DFT results

| Compound | Space group | System | Functional | Remark | Result |
|---|---|---|---|---|---|
| Al atom inserted into amorphous HfO₂ | - | charge state +3, E_F at midgap, averaged over the lowest-energy site of each cell | HSE06 on r2SCAN geometries | not checked against measurements; a learned potential made the glass; the glass settled further in some cells | solution energy referenced to the isolated Al atom -7.20 eV |
| AlNi | Pm3̄m, no. 221 | Ti_Ni, chemical-potential range limited by precipitation of the pure elements or by vacancies forming spontaneously, without other compounds as competing phases | DFT-r2SCAN | not checked against measurements | heat of solution of bulk titanium at the Ni-rich limit 1.88 eV; heat of solution of bulk titanium at the Al-rich limit 0.83 eV |
| extra Bi atom in organosilicate glass (SiCOH) with one methyl group to each Si | - | in the 0 charge state, mean over the most stable site of each cell | PBEsol on r2SCAN geometries | not checked against measurements; the glass is a bond-switching model | dissolution energy relative to bulk Bi 2.67 eV; solution energy referenced to the isolated Bi atom -0.23 eV |
| hydrogenated a-C containing 36 atom % H (C₉₆H₅₄ supercell) | - | one HF molecule, lowest-energy interstitial site of one cell, centre 2.6 Å from the nearest pristine host atom, shortest contact with the host H···C 1.90 Å | PBE0-D3(BJ) on r2SCAN+rVV10 geometries | not checked against measurements; the glass is a bond-switching model | insertion energy (from the gas phase, negative when bound) -0.53 eV |
| Ag | Fm3̄m, no. 225 | Oᵢ, lowest-energy site, O coordinated by 6 Ag, O from H₂O with H₂ released | DFT-r2SCAN | this method missed its lab check on heats of solution | solution energy E_sol excluding zero-point energy 2.57 eV; ZPE-corrected solution energy 2.32 eV |
| amorphous SiO₂ (densified) | - | one CH4 molecule, lowest-energy interstitial site of one cell, centre 2.97 Å from the nearest pristine host atom, shortest contact with the host H···O 2.52 Å | PBE0-D3(BJ) on r2SCAN+rVV10 geometries | not checked against measurements; the glass is a bond-switching model | insertion energy (from the gas phase, negative when bound) -0.19 eV |
| Zn atom inserted into amorphous CaMgSi₂O₆ | - | in the 0 charge state, mean over the most stable site of each cell | DD-PBE0 on r2SCAN geometries | not checked against measurements; a learned potential made the glass | solution energy referenced to the isolated Zn atom 0.89 eV |
| CoSi | P2₁3, no. 198 | O bound to the Si vacancy, O uptake from H₂O with H₂ evolution, at a site bordered by 1 Si and 3 Co, counting the cost of creating the vacancy by moving one Si to its elemental phase | PBEsol on rescaled r2SCAN geometries | not checked against measurements | solution energy E_sol excluding zero-point energy 4.84 eV; energy of solution corrected for zero-point vibrations using r2SCAN frequencies 4.63 eV |